First-principles data

substrate-free HfO₂ film 8 cation layers thick, cut parallel to the (011) plane of the monoclinic P21/c crystal, peroxide-type oxygen adsorption on both sides, 3 O per side per 37 Å² cell
functional: one-shot HSE06 on r²SCAN+rVV10 orbitals and geometries
remark: not checked against measurements; the k-mesh can miss a band edge
E_EA from the bulk CB edge on the high-vacuum-level side of the film: 3.96 eV
electron affinity χ of the lower-E_vac face, referenced to the bulk conduction band minimum: 2.72 eV

slab model of the antipolar orthorhombic Pbca ZrO₂ (001) surface (free-standing, 6 cation layers), hkl for a 10.1 × 5.3 × 5.1 Å cell, ε_biax = +1.5%, bare
functional: r²SCAN+rVV10
remark: not checked against measurements; the k-mesh can miss a band edge
χ (bulk CBM, two-surface average): 4.02 eV

a free-standing (010) film of 4 cation layers cut from antipolar orthorhombic (Pbca) Hf0.5Zr0.5O2, indexed on a 10.0 × 5.2 × 5.1 Å cell, Hf and Zr in alternate planes, bare
functional: HSE06 on r²SCAN+rVV10 geometries
remark: not checked against measurements; the k-mesh can miss a band edge
χ (bulk CBM, two-surface average): 4.21 eV